{"formula": "Y9C", "sg": "P63/mmc, no. 194", "xc": "r2SCAN", "formation enthalpy [eV per atom]": -0.07}
{"formula": "B8 MgO", "xc": "r2SCAN+U", "formation enthalpy [eV per atom]": -2.89, "experiment": "MgO (Fm-3m): formation enthalpy -603 kJ/mol, or -3.12 eV/atom (from combustion enthalpy of the element)"}